DFT results

Q: What does LAK on r2SCAN geometries give for an O atom (bonded to 1 In, 1 Ga and 1 Zn; 2.70 Å from the defect) at an O vacancy holding one H (charge +1; as H on metal; the missing O was bonded to 2 Ga and 1 Zn; nearest metals Zn at 2.2 Å, Ga at 2.2 Å, Ga at 2.4 Å, Zn at 2.8 Å and Ga at 3.2 Å) in amorphous InGaZnO4 (remark: such values missed their lab check; a learned potential made the glass)?
A: The NQCC C_Q for ¹⁷O is 4.14 MHz.

Q: What does r²SCAN give for an O atom (bonded to 4 In; 2.74 Å from the defect) at an O vacancy holding one H (charge +1; as H on metal; the missing O was bonded to 3 In and 1 Zn; nearest metals In at 1.9 Å, Zn at 2.0 Å, In at 2.5 Å, In at 3.1 Å and Zn at 3.5 Å) in amorphous In-Ga-Zn oxide (In:Ga:Zn = 4:2:3) (remark: such values missed their lab check; a learned potential made the glass)?
A: The NQCC C_Q for ¹⁷O is -2.36 MHz and the electric field gradient asymmetry parameter is 0.54.

Task: estimate the r²SCAN result for an O atom (bonded to 1 In and 2 Ga; 2.45 Å from the defect) at interstitial H (charge -1; as H on metal; nearest metals Zn at 1.8 Å, In at 1.8 Å, Ga at 2.3 Å, Zn at 2.6 Å and In at 3.5 Å) in a-InGaZnO (In:Ga:Zn = 3:1:2) (remark: such values missed their lab check; a learned potential made the glass; usually not the lowest form at this charge).
Answer: NQCC C_Q for ¹⁷O 5.34 MHz and electric field gradient asymmetry parameter 0.54

Q: What does r²SCAN give for an O atom (bonded to 3 In and 1 Zn at 2.01 to 2.19 Å) in a-InGaZnO (In:Ga:Zn = 1:1:2) (undefected host, quenched structure no. 3) (remark: such values missed their lab check; a learned potential made the glass)?
A: The NQCC C_Q for ¹⁷O is -1.46 MHz and the electric field gradient asymmetry parameter is 0.68.